Computed values

Crystal & Space group & System & Method & Remark & Surface energy per unit area [J/m^2] \\
\hline
rhombohedral Ni₃CoFe₃ (11-20) surface & R3m, No. 160 & t_film = 4.9 Å & MEAM (force field) & - & 2.14 \\
MgMnGe & P4/nmm & (100) surface, 3.8 Å film & DFT (PBEsol) & - & 1.44 \\
Ti3GaAl2 & C2/m & (100) surface, 4.2 Å film & DFT (r2SCAN) & - & 2.30 \\
CsAcTe2 & R-3m & (11-20) surface, 9.7 Å film & PET-OMat-S (machine-learned potential) & - & 0.35 \\
tetragonal AgLuTe₂ (101) surface & P-42₁m, No. 113 & t_film = 7.7 Å & r2SCAN+D3(BJ)-ATM+SOC & doubtful: it includes the strain energy of another functional's geometry & 0.58 \\
Mg8Au3Sn2 & Cmmm & (110) surface, 7.6 Å film & TM & doubtful: it includes the strain energy of another functional's geometry & 0.72 \\
orthorhombic Sc₃Se₂S (100) surface & Immm, No. 71 & t_film = 3.7 Å & N12 & doubtful: it includes the strain energy of another functional's geometry & 0.79 \\
tetragonal Ag₅Zr₃ (110) surface & P4/mmm, No. 123 & t_film = 11.8 Å & DFT (r2SCAN) & - & 1.33 \\
orthorhombic RhMo₂Ta₃ (010) surface & Cmmm, No. 65 & t_film = 20.1 Å & DFT (r2SCAN) & - & 3.35 \\
cubic yttrium hexaboride (YB₆) & Pm-3m, No. 221 & (110) surface plane, t_film = 11.5 Å & HISS & doubtful: it includes the strain energy of another functional's geometry & 3.08 \\
Zr3SiN & Cmcm & (100) surface, 6.9 Å film & PET-MAD-S 1.6 (machine-learned potential) & - & 2.38 \\
trigonal Au₂Pt (10-11) surface & P-3m1, No. 164 & t_film = 11.6 Å & DFT (LDA) & doubtful: it includes the strain energy of another functional's geometry & 1.97 \\
rhombohedral PtRh (10-11) surface & R-3m, No. 166 & t_film = 9.4 Å & rMS-RPBEl & doubtful: it includes the strain energy of another functional's geometry & 2.17 \\
hexagonal In₃IrCa₃Ge₂ (10-10) surface & P-62m, No. 189 & t_film = 19.0 Å & hybrid DFT (HSE06) & doubtful: it includes the strain energy of another functional's geometry & 0.93 \\
rhombohedral Al₃NiCo₄ (11-20) surface & R3m, No. 160 & t_film = 5.2 Å & DFT (PBEsol) & - & 1.98 \\
tetragonal Sn₂Ti₂Sc₂O (100) surface & I4/mmm, No. 139 & t_film = 10.3 Å & DFT (LDA) & doubtful: it includes the strain energy of another functional's geometry & 1.66 \\
hexagonal CrHfP (10-10) surface & P-62m, No. 189 & t_film = 22.7 Å & DFT (r2SCAN) & doubtful: it includes the strain energy of another functional's geometry & 2.10 \\
Hf4RhPd & Cmmm & (100) surface, 6.9 Å film & DFT (r2SCAN) & - & 2.00 \\
hexagonal InNi₂CoSb (11-20) surface & P-6m2, No. 187 & t_film = 6.2 Å & SCAN+rVV10 & doubtful: it includes the strain energy of another functional's geometry & 1.47 \\
CrPtNi3 & C2/m & (100) surface, 19.0 Å film & r2SCAN+rVV10 & - & 2.62 \\
monoclinic CdPbOCl₂ (010) surface & P2₁/c, No. 14 & t_film = 12.1 Å & HSEsol & doubtful: it includes the strain energy of another functional's geometry & 0.19 \\
tetragonal Mo₅W₄Ta (101) surface & P4/mmm, No. 123 & t_film = 12.4 Å & hybrid DFT (HSE06) & doubtful: it includes the strain energy of another functional's geometry & 4.00 \\
monoclinic Ni₃Pt₅Co₂ (100) surface & C2/m, No. 12 & t_film = 4.1 Å & DFT (PBEsol) & - & 2.56 \\
monoclinic CuAg₅ (010) surface & Cm, No. 8 & t_film = 5.6 Å & hybrid DFT (HSE06) & doubtful: it includes the strain energy of another functional's geometry & 0.95 \\
orthorhombic Hg₂SeTe (100) surface & Pmn2₁, No. 31 & t_film = 9.0 Å & DFT (PBEsol) & - & 0.17 \\
hexagonal InPd₂Sr (10-10) surface & P6₃/mmc, No. 194 & t_film = 4.0 Å & HISS & doubtful: it includes the strain energy of another functional's geometry & 1.07 \\
monoclinic strontium pyroniobate (Sr₂Nb₂O₇) & C2/m, No. 12 & (110) surface plane, t_film = 11.2 Å & hybrid DFT (HSE06) & - & 0.51 \\
rhombohedral ZrCrCN (11-20) surface & R3m, No. 160 & t_film = 9.4 Å & PET-OMat-S (machine-learned potential) & not the ground state & 2.22 \\
triclinic copper(II) tungstate (110) surface & - & t_film = 10.3 Å & PET-OMat-S (machine-learned potential) & not the ground state & 0.80 \\
tetragonal SnGa₂In (101) surface & P4/nmm, No. 129 & t_film = 8.2 Å & DFT (r2SCAN) & doubtful: it includes the strain energy of another functional's geometry & 0.14 \\
ScCuOS & R-3m & (11-20) surface, 9.0 Å film & hybrid DFT (HSE06) & - & 0.74 \\
orthorhombic MgCa₂AsSb (100) surface & Cmc2₁, No. 36 & t_film = 8.8 Å & hybrid DFT (HSE06) & - & 0.87 \\